Simulation summary

Task: estimate the RPBE-D3//r²SCAN+rVV10 result for adsorbed SiH<sub>2</sub> on amorphous Al<sub>2</sub>O<sub>3</sub> at an OH coverage of 7.2 groups per nm² (coverage 0.90 per nm², intact) (remark: not checked against measurements; one small patch, and a learned potential made the glass; the surface is metastable, as it has a lower form; at best metastable, as a reacted form is lower in r2SCAN+rVV10; a bond of the surface opens).
Answer: adsorption energy (negative if bound) -1.88 eV

Q: What does r²SCAN+rVV10 give for SiCl<sub>4</sub> on α-cristobalite SiO<sub>2</sub> (101) with 4.9 F per square nanometre (coverage 0.61 per nm², intact) (remark: not checked against measurements)?
A: The adsorption energy (negative if bound) is -0.37 eV.

Task: estimate the ωB97M-V//r²SCAN+rVV10 result for XeF2 adsorbed on fluorinated monoclinic HfO2(-111), with 18.3 F per nm² (coverage 0.76 per nm², intact) (remark: not checked against measurements; the surface is metastable, as it has a lower form; a bond of the surface opens).
Answer: adsorption energy (negative if bound) -1.08 eV

Task: estimate the r²SCAN+rVV10//rev-vdW-DF2 result for RuO<sub>3</sub> on I/Ru(0001) at an I precoverage of 5.9 atoms/nm² (1.02 nm² cell) (remark: the same calculation in rev-vdW-DF2 missed its lab check on clean surfaces).
Answer: adsorption energy (negative if bound) -3.23 eV and change in adsorption energy from the clean surface (positive if weaker) 2.37 eV

Task: estimate the r²SCAN+rVV10//rev-vdW-DF2 result for CF2CO adsorbed on Ir(211) (remark: the same calculation in rev-vdW-DF2 missed its lab check).
Answer: adsorption energy (negative if bound) -4.00 eV and formation energy (against H2O(g), CH4(g), HF(g) and H2(g)) 3.33 eV

Q: What does HSE06-D3//r²SCAN+rVV10 give for HfCl<sub>4</sub> on β-Si<sub>3</sub>N<sub>4</sub>(0001) with 6.0 F and 6.0 NH per nm² (coverage 0.67 per nm², intact) (remark: not checked against measurements)?
A: The adsorption energy (negative if bound) is -0.77 eV.

Task: estimate the ωB97M-V//r²SCAN+rVV10 result for WCl<sub>6</sub> adsorbed on Cl-terminated Si(100)-(2×1) with one Cl per dimer atom (coverage 0.85 per nm², intact) (remark: not checked against measurements).
Answer: adsorption energy (negative if bound) -0.40 eV

Q: What does rev-vdW-DF2 give for ZrBr<sub>4</sub> on the bare copper (111) surface (coverage 1.14 per nm², intact) (remark: the same calculation in r2SCAN+rVV10 missed its lab check)?
A: The adsorption energy (negative if bound) is -1.44 eV.

Task: estimate the r²SCAN+rVV10//rev-vdW-DF2 result for MoO2Br2 adsorbed on Mo(110) (remark: the same calculation in rev-vdW-DF2 missed its lab check).
Answer: adsorption energy (negative if bound) -6.05 eV and formation energy (against Mo(s), HBr(g), H2O(g) and H2(g)) -6.51 eV